* NaCl-type uranium nitride: PBEsol spin magnetic moment of U 0.89 μ_B [measured: ordered moment 0.75 μB (for U)]